Calculated properties

formula, space group, functional, remark, surface energy [J/m²]
AgScO2(20-21) surface, #194, r2SCAN, may be polar, 1.1